Calculated properties

Q: What does RPBE + Boltzmann transport give for C11b MoSi2 (remark: the same calculation in r2SCAN missed its lab check)?
A: The a-axis phonon-limited resistivity at 295 K is 20.1 uOhm cm, the phonon-limited electrical resistivity along c at 295 K is 13.4 uOhm cm and the ρph,avg at 295 K (average over directions) is 17.2 uOhm cm.

Task: estimate the r2SCAN+rVV10 result for a free-standing (011) slab of polar orthorhombic (Pca21) ZrO2 with 12 cation layers (polar along c, each face carrying 3 H2O per 38 Å² cell, with 1 H⁺ fewer on the positive face and 1 more on the negative face) (remark: not checked against measurements).
Answer: effective coordination number in cation layer 1, counted from the positively polarized surface 6.3, effective coordination number in cation layer 2, counted from the positively polarized surface 6.9, effective coordination number in cation layer 3, counted from the positively polarized surface 6.8, effective coordination number in cation layer 4, counted from the positively polarized surface 6.7, effective coordination number in cation layer 5, counted from the positively polarized surface 6.8 and effective coordination number in cation layer 6, counted from the positively polarized surface 6.8

Q: What does r²SCAN give for an O atom (neighbours Ga at 1.83 Å (which has 4 O), Ga at 1.92 Å (5 O), Ga at 1.99 Å (3 O); 3.23 Å from the defect) at an O vacancy (charge 0; the missing O was bonded to 3 Ga; nearest metals Ga at 1.6 Å, Ga at 1.6 Å, Ga at 3.0 Å, Ga at 3.1 Å and Ga at 3.8 Å) in amorphous Ga2O3 (a-Ga2O3) (remark: such values missed their lab check; a learned potential made the glass)?
A: The ¹⁷O quadrupolar coupling constant C_Q is 6.45 MHz and the electric field gradient asymmetry parameter is 0.09.

Task: estimate the transition-state theory on HSE06-D3(BJ)//r2SCAN+rVV10 result for the reaction [C8H17S]* + MoO2Cl2 → Cl* + [C8H17S]MoO2Cl at a full inhibitor layer of 1-octanethiol (bound by OctSH + OH* → C8H17S* + H2O; 4.5 per nm²) on amorphous Al2O3 with 7.2 OH/nm² (A = 1.11 nm², P = 10 Pa) (remark: not checked against measurements; from a constrained structure, not a true saddle; one patch of a glass that a learned potential made; the slab has a lower form; the top may be a constrained point on the way into the layer; with estimated vibrations).
Answer: Arrhenius activation energy of the reaction from the adsorbed state at 400 °C 0.23 eV, log10 of the rate constant from the adsorbed state in s⁻¹ at 400 °C 10.5, common logarithm of the rate coefficient for the reverse process (per second) at 400 °C 6.2 and log10 γ (γ = reaction probability per collision) at 400 °C -3.7

Q: What does r2SCAN ΔSCF on r2SCAN+rVV10 geometries give for an O atom (bonded to C; accepting an H bond from N, accepting an H bond from O) of intact adsorbed hexafluoroacetylacetone (enol) on β-Si3N4(0001) slab terminated by 6.0 NH2 and 6.0 NH per square nanometer of surface (surface concentration Γ = 0.67 nm⁻²) (remark: not checked against measurements; at best metastable, as a reacted form is lower)?
A: The core-level O 1s binding-energy shift (relative to O bonded to C in gaseous Hhfac) is -4.38 eV, the initial-state part of the O 1s shift (relative to O bonded to C in gaseous Hhfac) is -3.45 eV and the final-state (screening) part of the O 1s shift (relative to O bonded to C in gaseous Hhfac) is -0.93 eV.

Task: estimate the r2SCAN+rVV10 result for tetragonal (P42/nmc) Hf0.5Zr0.5O2 with Yb on 12.5% of the cation sites and compensating vacancies on 3.12% of the O sites (stress-free, one quasi-random Hf14Zr14Yb4O62 cell) (remark: this method missed its lab check).
Answer: relative energy with respect to the ferroelectric Pca2_1 phase -14.0 meV per formula unit

Task: estimate the r2SCAN+rVV10 result for ethyl mercaptan adsorbed on a bare In0.5Ga0.5As(110) surface (non-dissociative adsorption, θ = 0.69 nm⁻²) (remark: the alloy is an ordered stand-in).
Answer: shortest S-Ga bond length between adsorbate and surface 2.50 Å and maximum adsorption-induced S–H bond length change 0.026 Å

Task: estimate the a collision-limit estimate on ωB97M-V//PBE0-D3(BJ) result for the gas-phase reaction WO2(OiPr)2 → WO2(OiPr) + OiPr (remark: not checked against measurements).
Answer: maximum possible log10 k∞ at 200 °C, k∞ in s⁻¹ -29.0, maximum possible log10 k∞ at 300 °C, k∞ in s⁻¹ -20.3 and maximum possible log10 k∞ at 400 °C, k∞ in s⁻¹ -14.2

Q: What does HISS give for O-vacancy defect near the interface of an amorphous Al2O3 film on amorphous InGa3Zn2O8 (at a depth of 5.0 Å in amorphous InGa3Zn2O8 from interface 1, with 2 Ga and 2 Zn nearest neighbors) (remark: one site in one model; the glass itself may hold the carrier; includes a wider rearrangement of the stack; not converged with the cell's size; a lower structure may be missing; the same calculation in HSE06 missed its lab check)?
A: The thermodynamic transition level ε(+2/0) relative to the valence band maximum of amorphous InGa3Zn2O8 is 3.16 eV.

Q: What does optB88-vdW//rev-vdW-DF2 give for atomic F adsorbed on Si-terminated ZrSi2(021) (axes c < a < b) (remark: the same calculation in rev-vdW-DF2 missed its lab check on binding energies)?
A: The Gibbs adsorption energy within the harmonic approximation at 200 °C and 10 Pa is -4.31 eV, the Gibbs adsorption energy within the harmonic approximation at 300 °C and 10 Pa is -4.10 eV and the Gibbs adsorption energy within the harmonic approximation at 400 °C and 10 Pa is -3.89 eV.

Q: What does rev-vdW-DF2 give for the (201) surface of PdAl [P213] (outer planes as cut: Pd/Pd/Al/Al at depths of 0.0/0.2/0.4/0.7 Å) (remark: not checked against measurements)?
A: The surface energy γ is 2.0 J/m2.

Q: What does r2SCAN+rVV10 give for a surface Mo atom (bonded to 10 Mo, and to C and Si of the adsorbate; 0.1 Å above the adsorbate-free surface's top heavy atom) beside reacted SiMe3(NMe2) (split into C4H12NSi (on Mo) and CH3 (on Mo)) on uncovered (110) face of molybdenum (surface concentration Γ = 0.89 nm⁻²) (remark: other products may be lower)?
A: The lower end of the Mo–Mo bond-length range is 2.72 Å, the maximum Mo–Mo bond length is 3.21 Å, the molybdenum–carbon bond distance to the adsorbate is 2.48 Å and the molybdenum–silicon bond distance to the adsorbate is 2.69 Å.